Within HSE06, the Ag–Ga complex (Ag_Zn–Ga_Zn) in wurtzite ZnO (charge +1, spin 1/2, about C1 symmetry, nucleus: Zn with 4 O at 1.96 to 1.99 Å, 3.07 Å from the atom with the most spin) (remark: the isotropic part lacks core polarization) is found to have an isotropic ⁶⁷Zn hyperfine coupling a of -5.69 MHz and an axial ⁶⁷Zn hyperfine coupling b (A∥ = a + 2b) of 0.78 MHz.